Computed values

Crystal; Case; Theory; Remark; Result
ZB Al0.67Sc0.33N containing 2.08% calcium and 2.08% hafnium (cation basis); no applied stress, one SQS realization with cell contents Al30Sc16HfCaN48; r²SCAN+rVV10; -; average volume per cation 23.71 Å^3
wurtzite Ga0.75Sc0.25N with compensating vacancies on 4.17% of the cation sites and compensating vacancies on 4.17% of the N sites; stress-free, one quasi-random Ga34Sc12N46 cell; r²SCAN+rVV10; -; "average volume per cation 23.72 Å^3; lattice parameter ratio c/a 1.610; internal parameter u averaged over the cell 0.3775"
monoclinic (P21/c) ZrO2 with Y on 6.25% of the cation sites and Nb on 6.25% of the cation sites; clamped to the polar phase's (001) plane at +2% biaxial strain, in its own lowest orientation, one quasi-random Zr28Y2Nb2O64 cell; r²SCAN+rVV10; -; "average volume per cation 35.40 Å^3; σ∥ (mean in-plane stress, tensile positive) 0.0 GPa"
polar orthorhombic (Pca21) ZrO2 with Lu on 6.25% of the cation sites and Ta on 6.25% of the cation sites; stress-free, one quasi-random Zr28Lu2Ta2O64 cell, uniform polarization reversal through the tetragonal structure; r²SCAN+rVV10; -; "transition-state volume per cation 34.00 Å^3; calculated energy gap (at the transition state) 4.26 eV"
Hf0.5Zr0.5O2 + 9.38 at.% Ce (cation basis), orthorhombic Pbca, antipolar; no applied stress, one SQS realization with cell contents Zr15Hf14Ce3O64; r²SCAN+rVV10; -; average volume per cation 34.02 Å^3
wurtzite Al0.75Sc0.25N containing 4.17 at.% lutetium relative to total cations; no applied stress, one SQS realization with cell contents Al34Sc12Lu2N48; r²SCAN+rVV10; -; "average volume per cation 22.88 Å^3; lattice parameter ratio c/a 1.546; internal parameter u averaged over the cell 0.3922"
polar o-Hf0.5Zr0.5O2 with 6.25% of the cations replaced by Ge; uniform switching through the tetragonal structure, (111) film, ε_biax = +2%, one quasirandom Hf15Zr15Ge2O64 cell; r²SCAN+rVV10; the tetragonal structure is distorted; "transition-state volume per cation 34.15 Å^3; calculated energy gap (at the transition state) 4.53 eV"
polar orthorhombic (Pca21) Hf0.5Zr0.5O2 with Y on 6.25% of the cation sites, Gd on 6.25% of the cation sites and compensating vacancies on 3.12% of the O sites; stress-free, one quasi-random Hf14Zr14Y2Gd2O62 cell; r²SCAN+rVV10; -; "average volume per cation 34.31 Å^3; mean polar shift of the anions from ideal fluorite positions 0.240 Å"
HfO2 (Pbcn, SG 60) with cerium at 6.25% of cation sites; film constrained in plane to the (111) net of the polar phase, biaxially strained by +1%, own lowest-energy orientation, alloy modeled by one Hf30Ce2O64 SQS; r²SCAN+rVV10; -; "average volume per cation 35.76 Å^3; σ∥ (mean in-plane stress, tensile positive) 1.1 GPa"
layered hexagonal (held flat) AlN with Mg on 2.08% of the cation sites and O on 2.08% of the anion sites; stress-free, one quasi-random Al47MgN47O cell; r²SCAN+rVV10; -; "average volume per cation 19.43 Å^3; lattice parameter ratio c/a 1.257"
Sc-substituted polar orthorhombic Hf0.5Zr0.5O2 with Sc on 6.25% of cation sites and 1.56% of the O sites vacant to compensate it; film constrained in plane to the (001) net of the polar phase, biaxially strained by 0%, own lowest-energy orientation, alloy modeled by one Hf15Zr15Sc2O63 SQS; r²SCAN+rVV10; -; "average volume per cation 33.51 Å^3; σ∥ (mean in-plane stress, tensile positive) 0.0 GPa"
charge-compensated Ga-doped tetragonal Hf0.5Zr0.5O2 (P42/nmc) with Ga on 6.25% of cation sites and vacancies on 1.56% of O sites; film constrained in plane to the (111) net of the polar phase, biaxially strained by +2%, own lowest-energy orientation, alloy modeled by one Hf15Zr15Ga2O63 SQS; r²SCAN+rVV10; the tetragonal cell is distorted, and is tetragonal only on average; "average volume per cation 33.70 Å^3; σ∥ (mean in-plane stress, tensile positive) 2.3 GPa"
polar orthorhombic HfO2 (space group Pca2_1) with 6.25% of the cations replaced by La and 3.12% by W; unstressed, one Hf29La2WO64 SQS, uniform polarization inversion, SA-type oxygen displacement across the cation planes, Pbcm structure on the path; r²SCAN+rVV10; -; "transition-state volume per cation 33.11 Å^3; calculated energy gap (at the transition state) 2.84 eV"
Pbcn-phase Hf0.5Zr0.5O2 with Al and Nb substituting 12.5% and 12.5% of the cations, respectively; no applied stress, one SQS realization with cell contents Hf12Zr12Al4Nb4O64; r²SCAN+rVV10; -; average volume per cation 34.98 Å^3
polar o-HfO2 co-doped with cation-site Al (12.5%) and anion-site F (6.25%); no applied stress, one SQS realization with cell contents Hf28Al4O60F4; r²SCAN+rVV10; a more distorted form of the stress-free polar phase is lower; "average volume per cation 32.83 Å^3; mean polar shift of the anions from ideal fluorite positions 0.233 Å"
layered hexagonal (held flat) Al0.75Sc0.25N with Ga on 8.33% of the cation sites; clamped to the wurtzite phase's (0001) plane at -2% biaxial strain, one quasi-random Al32Sc12Ga4N48 cell; r²SCAN+rVV10; -; "average volume per cation 20.00 Å^3; lattice parameter ratio c/a 1.465; σ∥ (mean in-plane stress, tensile positive) -42.2 GPa"
polar orthorhombic (Pca21) Hf0.5Zr0.5O2 with S on 3.12% of the anion sites; zero external stress, single Hf16Zr16O62S2 SQS cell, lowest-lying free (unconstrained) switching path found, 32-f.u. cell; r²SCAN+rVV10; -; "transition-state volume per cation 34.05 Å^3; calculated energy gap (at the transition state) 3.21 eV"
planar-constrained hexagonal h-Al0.67Sc0.33N with 2.08% of the cations replaced by Lu; no applied stress, one SQS realization with cell contents Al31Sc16LuN48; r²SCAN+rVV10; -; "average volume per cation 22.03 Å^3; lattice parameter ratio c/a 1.246"
layered hexagonal (held flat) AlN with La on 8.33% of the cation sites; clamped to the wurtzite phase's (0001) plane at +3% biaxial strain, one quasi-random Al44La4N48 cell; r²SCAN+rVV10; -; "average volume per cation 20.85 Å^3; lattice parameter ratio c/a 1.371; σ∥ (mean in-plane stress, tensile positive) -10.8 GPa"
Ba-substituted polar orthorhombic HfO2 with Ba on 9.38% of cation sites and 4.69% of the O sites vacant to compensate it; stress-free boundary conditions, one quasirandom Hf29Ba3O61 simulation cell, whole-cell polarization switching that swaps polar and spacer layers; r²SCAN+rVV10; "a more distorted form of the stress-free polar phase is lower; includes an atom's hop to another site; another path to the same state is lower"; "transition-state volume per cation 35.82 Å^3; calculated energy gap (at the transition state) 4.35 eV"
polar o-Hf0.5Zr0.5O2 co-doped with cation-site Ta (3.12%) and anion-site N (1.56%); no applied stress, one SQS realization with cell contents Zr16Hf15TaO63N; r²SCAN+rVV10; -; "average volume per cation 33.45 Å^3; mean polar shift of the anions from ideal fluorite positions 0.286 Å"
Mn-substituted polar orthorhombic HfO2 with Mn on 6.25% of cation sites and 3.12% of the O sites vacant to compensate it; no applied stress, one SQS realization with cell contents Hf30Mn2O62; r²SCAN+rVV10; -; "average volume per cation 33.18 Å^3; mean polar shift of the anions from ideal fluorite positions 0.267 Å; net spin magnetization per simulation cell (FM initial moments) 10 Bohr magnetons"
w-Al0.75Sc0.25N with Be at 18.8% of the metal sites and charge-balancing vacancies at 6.25% of the N sites; no applied stress, one SQS realization with cell contents Al27Sc12Be9N45; r²SCAN+rVV10; -; "average volume per cation 21.86 Å^3; lattice parameter ratio c/a 1.481; internal parameter u averaged over the cell 0.4136"
polar orthorhombic (Pca21) HfO2 with Y on 12.5% of the cation sites, Si on 6.25% of the cation sites and compensating vacancies on 3.12% of the O sites; stress-free, one quasi-random Hf26Y4Si2O62 cell, uniform polarization reversal with oxygen crossing the cation planes, through Pbcm; r²SCAN+rVV10; the polar phase is strongly distorted; "transition-state volume per cation 33.26 Å^3; calculated energy gap (at the transition state) 4.10 eV"